{"compound": "scandium indium oxide ScIn₃O₆", "space_group": "R3, #146", "method": "MACE-MPA-0+D3(BJ) (machine-learned potential)", "enthalpy of formation [eV atom⁻¹]": -2.3}
{"compound": "cobalt boride Co₃B", "space_group": "Pnma, #62", "system": "(010) slab, 9.8 Å film", "method": "GGA-PBEsol", "density of states within about 0.2 eV of the Fermi energy [states/eV per atom]": 1.147, "spin polarization near the Fermi level [%]": -59.33, "largest on-site spin moment [μB]": 1.363}
{"compound": "TlCsClI (110)", "space_group": "P4mm, #99", "system": "10.3 Å film", "method": "WC", "ionization potential [eV]": 5.0}
{"compound": "ordered Sn₀.₅Ge₀.₅ (112̄0)", "space_group": "P6₃/mmc, #194", "system": "8.2 Å film", "method": "DFT-LDA", "density of states within about 0.2 eV of the Fermi energy [states/eV per atom]": 0.588}